First-principles data

Within r²SCAN ΔSCF, an oxygen vacancy in monoclinic GaInO<sub>4</sub>Zn (P2/m, monoclinic) (Ga and Zn ordered in rows, charge 0, on the O site with 2 Ga at 1.88 to 2.15 Å and 2 Zn at 1.97 Å, atom: O with 2 Ga at 1.86 to 1.92 Å and 2 Zn at 2.01 to 2.28 Å, 2.6 Å from the defect) (remark: such values missed their lab check) is found to have an O 1s binding energy shift with respect to the corresponding site in the pristine bulk of 0.24 eV, an O 1s core-level shift with respect to the site-averaged pristine bulk value of 0.51 eV, an O 1s BE shift due to initial-state effects, relative to the same lattice site in the pristine bulk of 0.38 eV and a final-state relaxation contribution to the O 1s BE shift from the perfect-lattice value at the same site of -0.14 eV.